Calculated properties

[HSE06 on r²SCAN geometries] amorphous ternary oxide containing gallium and zinc in a mole ratio of 1 to 1, Ga atom (neighbours O at 1.84, 1.84, 1.85 and 1.95 Å; H at 1.96 Å; nearest metal Zn at 2.84 Å; 1.96 Å from the defect) at an O vacancy holding one H (charge 0; as H on metal; the missing O was bonded to 1 Ga and 2 Zn; nearest metals Ga at 1.6 Å, Zn at 1.7 Å, Zn at 2.3 Å, Ga at 3.2 Å and Ga at 3.4 Å) (remark: a learned potential made the glass; this form is never the stable one in HSE06): l = 0 component of the spin population in the atom's PAW augmentation sphere = -0.001 electrons, spin-up minus spin-down p occupancy of the atom's PAW sphere = 0.001 electrons, n_d↑ − n_d↓ in the atom's PAW sphere = 0.003 electrons
[r2SCAN meta-GGA] Ga2O3 (amorphous), Ga atom (neighbours O at 1.82, 1.83 and 1.93 Å; nearest metal Ga at 2.90 Å; 2.63 Å from the defect) with the most spin in its sphere at interstitial H (charge 0; as a hydroxyl; nearest metals Ga at 2.4 Å, Ga at 2.6 Å, Ga at 2.6 Å, Ga at 3.2 Å and Ga at 3.2 Å) (remark: a learned potential made the glass; this form is never the stable one in HSE06): l = 0 component of the spin population in the atom's PAW augmentation sphere = 0.121 electrons, spin-up minus spin-down p occupancy of the atom's PAW sphere = 0.108 electrons, n_d↑ − n_d↓ in the atom's PAW sphere = 0.009 electrons
[r2SCAN meta-GGA] amorphous ternary oxide containing gallium and zinc in a mole ratio of 1 to 5, Ga atom (neighbours O at 1.84, 1.84 and 1.85 Å; H at 1.73 Å; nearest metal Zn at 2.78 Å; 1.73 Å from the defect) at an O vacancy holding one H (charge 0; as H on metal; the missing O was bonded to 2 Ga and 1 Zn; nearest metals Ga at 1.9 Å, Ga at 2.0 Å, Ga at 2.5 Å, Zn at 2.5 Å and Zn at 3.1 Å) (remark: a learned potential made the glass; this form is never the stable one in HSE06): l = 0 component of the spin population in the atom's PAW augmentation sphere = 0.002 electrons, spin-up minus spin-down p occupancy of the atom's PAW sphere = 0.004 electrons, n_d↑ − n_d↓ in the atom's PAW sphere = 0.000 electrons
[r2SCAN meta-GGA] amorphous In-Ga-Zn-O (In:Ga:Zn = 3:1:2), H atom (neighbours Zn at 1.74 Å (which has 4 O), In at 1.87 Å (5 O), In at 2.37 Å (5 O); nearest O at 2.60 and 2.63 Å) at an O vacancy holding one H (charge 0; as H on metal; the missing O was bonded to 2 In, 1 Ga and 1 Zn; nearest metals Zn at 1.9 Å, Ga at 2.0 Å, In at 2.1 Å, In at 2.2 Å and Ga at 3.7 Å) (remark: a learned potential made the glass; it may ionize in a larger cell; this form is never the stable one in HSE06): l = 0 component of the spin population in the atom's PAW augmentation sphere = 0.016 electrons
[r2SCAN meta-GGA] amorphous In-Ga-Zn-O (In:Ga:Zn = 1:1:2), In atom (neighbours O at 2.09, 2.14, 2.14, 2.14, 2.27 and 2.59 Å; nearest metal In at 3.03 Å; 3.8 Å from the defect) at an O vacancy (charge +1; the missing O was bonded to 1 In, 1 Ga and 2 Zn; nearest metals Zn at 1.8 Å, Zn at 2.1 Å, In at 2.1 Å, Ga at 2.4 Å and Zn at 3.5 Å) (remark: a learned potential made the glass; it may ionize in a larger cell; this form is never the stable one in HSE06): l = 0 component of the spin population in the atom's PAW augmentation sphere = 0.003 electrons, spin-up minus spin-down p occupancy of the atom's PAW sphere = 0.000 electrons, n_d↑ − n_d↓ in the atom's PAW sphere = 0.000 electrons
[r2SCAN meta-GGA] InGaZnO4 (amorphous), In atom (neighbours O at 2.05, 2.10, 2.11, 2.25, 2.33 and 2.64 Å; nearest metal Zn at 3.12 Å; 3.57 Å from the defect) at interstitial H (charge 0; as H on metal; nearest metals Zn at 1.7 Å, Zn at 2.7 Å, Zn at 2.8 Å, Ga at 2.9 Å and Zn at 3.0 Å) (remark: a learned potential made the glass; this form is never the stable one in HSE06): l = 0 component of the spin population in the atom's PAW augmentation sphere = -0.001 electrons, spin-up minus spin-down p occupancy of the atom's PAW sphere = -0.001 electrons, n_d↑ − n_d↓ in the atom's PAW sphere = 0.000 electrons
[LAK on r²SCAN geometries] amorphous ternary oxide containing gallium and zinc in a mole ratio of 2 to 1, O atom (neighbours Ga at 1.84 Å (which has 4 O), Ga at 1.89 Å (3 O), Ga at 2.06 Å (5 O); 2.91 Å from the defect) at an O vacancy (charge +1; the missing O was bonded to 2 Ga and 1 Zn; nearest metals Zn at 1.6 Å, Ga at 1.7 Å, Ga at 2.7 Å, Ga at 3.2 Å and Ga at 3.5 Å) (remark: a learned potential made the glass; this form is never the stable one in HSE06): l = 0 component of the spin population in the atom's PAW augmentation sphere = 0.004 electrons, spin-up minus spin-down p occupancy of the atom's PAW sphere = 0.088 electrons
[LAK on r²SCAN geometries] amorphous ternary oxide containing indium and zinc in a mole ratio of 2 to 1, In atom (neighbours O at 2.09, 2.10, 2.12, 2.16 and 2.24 Å; nearest metal In at 3.06 Å; 2.15 Å from the defect) at an O vacancy (charge +1; the missing O was bonded to 3 In and 1 Zn; nearest metals In at 1.8 Å, In at 2.2 Å, Zn at 2.2 Å, In at 2.8 Å and In at 3.6 Å) (remark: a learned potential made the glass; it may ionize in a larger cell; this form is never the stable one in HSE06): l = 0 component of the spin population in the atom's PAW augmentation sphere = 0.011 electrons, spin-up minus spin-down p occupancy of the atom's PAW sphere = 0.015 electrons, n_d↑ − n_d↓ in the atom's PAW sphere = 0.008 electrons
[r2SCAN meta-GGA] amorphous In-Ga-Zn-O (In:Ga:Zn = 1:1:4), In atom (neighbours O at 2.07, 2.12, 2.14, 2.16 and 2.26 Å; nearest metal Zn at 2.99 Å; 2.5 Å from the defect) at an O vacancy holding two H (charge +1; as two H on metals; the missing O was bonded to 2 In and 2 Zn; nearest metals Zn at 2.0 Å, In at 2.0 Å, Zn at 2.2 Å, In at 2.9 Å and Ga at 3.0 Å) (remark: a learned potential made the glass; the structure isn't a minimum in HSE06; this form is never the stable one in HSE06): l = 0 component of the spin population in the atom's PAW augmentation sphere = -0.003 electrons, spin-up minus spin-down p occupancy of the atom's PAW sphere = -0.003 electrons, n_d↑ − n_d↓ in the atom's PAW sphere = 0.001 electrons
[HSE06 on r²SCAN geometries] amorphous In-Ga-Zn-O (In:Ga:Zn = 5:1:6), Ga atom (neighbours O at 1.80, 1.82 and 1.86 Å; nearest metal Zn at 3.03 Å; 1.72 Å from the defect) with the most spin in its sphere at an O vacancy (charge +1; the missing O was bonded to 1 In, 1 Ga and 2 Zn; nearest metals Ga at 1.7 Å, Zn at 1.8 Å, Zn at 2.0 Å, In at 2.6 Å and Zn at 3.3 Å) (remark: a learned potential made the glass; this form is never the stable one in HSE06): l = 0 component of the spin population in the atom's PAW augmentation sphere = 0.033 electrons, spin-up minus spin-down p occupancy of the atom's PAW sphere = 0.066 electrons, n_d↑ − n_d↓ in the atom's PAW sphere = 0.015 electrons
[r2SCAN meta-GGA] amorphous In-Ga-Zn-O (In:Ga:Zn = 3:2:1), O atom (neighbours Ga at 1.83 Å (which has 3 O), Ga at 2.10 Å (6 O), In at 2.17 Å (4 O), In at 2.36 Å (6 O); 3.2 Å from the defect) at an O vacancy (charge +1; the missing O was bonded to 1 In, 2 Ga and 1 Zn; nearest metals In at 2.0 Å, Ga at 2.0 Å, Zn at 2.5 Å, Ga at 2.5 Å and Ga at 3.5 Å) (remark: a learned potential made the glass; this form is never the stable one in HSE06): l = 0 component of the spin population in the atom's PAW augmentation sphere = 0.004 electrons, spin-up minus spin-down p occupancy of the atom's PAW sphere = 0.063 electrons
[HSE06 on r²SCAN geometries] amorphous In-Ga-Zn oxide (In:Ga:Zn = 1:3:2), Ga atom (neighbours O at 1.79, 1.82, 1.85 and 1.89 Å; nearest metal Ga at 3.08 Å; 3.15 Å from the defect) at interstitial H (charge 0; as H on metal; nearest metals Zn at 1.8 Å, Ga at 2.4 Å, Ga at 2.6 Å, Ga at 3.1 Å and Ga at 3.3 Å) (remark: a learned potential made the glass; this form is never the stable one in HSE06): l = 0 component of the spin population in the atom's PAW augmentation sphere = -0.001 electrons, spin-up minus spin-down p occupancy of the atom's PAW sphere = -0.001 electrons, n_d↑ − n_d↓ in the atom's PAW sphere = 0.001 electrons